Calculated properties

* GeHfO4 (Cmmm): MACE-MPA-0 (machine-learned potential) (remark: without LO-TO splitting) maximum zone-center phonon frequency (no LO-TO splitting) 763 cm-1
* monoclinic K$_2$TaNbO$_6$ (Pm), uniaxial strain ∥ [001]: +3%: GGA-PBE calculated bandgap 1.75 eV; vs observed: unstrained KTa0.5Nb0.5O3 (alloy): band gap = 3.6 eV
* cubic KLaHfSnO$_6$ (F$\bar{4}$3m): GGA-PBEsol cell volume per atom 13.5 Å³/atom
* PtSSe, 2D sheet: GGA-PBE in-plane ⟨Y$_{2D}$⟩ 70.94 N/m
* tetragonal Mn$_2$AsCl (P4mm): rev-vdW-DF2 magnetic moment 0.00 μB per atom
* TaRu (P4/mmm), started as Cmmm: TPSS DOS within ~0.2 eV of E$_F$ 0.992 states/eV per atom, average Fermi velocity 4.960 10⁵ m/s
* As2S3, sheet, +2% uniaxial strain in its plane, at right angles to a shortest lattice vector, other dimensions held: HSE06@PBE calculated smallest valence-to-conduction band gap at the same k-point 3.264 eV
* rhombohedral GaAl$_3$As$_3$Sb (R3m): GFN1-xTB (tight binding) (remark: without LO-TO splitting) maximum zone-center phonon frequency (no LO-TO splitting) 396 cm-1
* monoclinic Ag$_5$CuSn$_2$ (P2$_1$/m), uniaxial strain ∥ [001]: +2.4%: GGA-PBEsol a-axis lattice constant 7.681 Å, lattice constant b 4.644 Å, unit-cell edge length c 7.980 Å, crystal density 9.914 g/cm^3, mean NN distance 2.843 Å, minimum distance from Ag to its nearest neighbors 2.803 Å
* rhombohedral CdZnSeTe (R3m): Stillinger-Weber (force field) (remark: without LO-TO splitting) maximum zone-center phonon frequency (no LO-TO splitting) 301 cm-1
* κ-Fe$_3$AlC, -2.25% equibiaxial strain in (110), other strain components zero: r2SCAN meta-GGA magnetic moment 0.82 μB per atom
* orthorhombic CdMnZnS$_3$ (Imm2), ε$_{biax}$ = -0.75% in the (001) plane: PBE+U magnetic moment 0.00 μB per atom
* YZrCl$_2$, 2D sheet, in-plane ε$_{xx}$ = ε$_{yy}$ = +2.4%: DFT-LDA DOS within ~0.2 eV of E$_F$ 0.952 states/eV per atom
* monoclinic Zr$_5$Nb$_2$N$_7$ (C2/m): PET-OMAD-S (machine-learned potential) G$_{VRH}$ 127.2 GPa, E$_{Hill}$ 326.6 GPa, VRH Poisson's ratio 0.284, speed of sound (longitudinal, polycrystalline) 7.406 km s⁻¹, isotropic aggregate V$_S$ 4.068 km s⁻¹, Debye characteristic temperature from elastic data 599.5 K
* monoclinic MgZn$_5$O$_6$ (Cm): rigid-ion Morse (force field) bulk modulus B 145 GPa
* rhombohedral BaSnTe$_2$ (R$\bar{3}$m): revPBE softest optical mode frequency at q = 0 (negative if unstable) 45.60 cm-1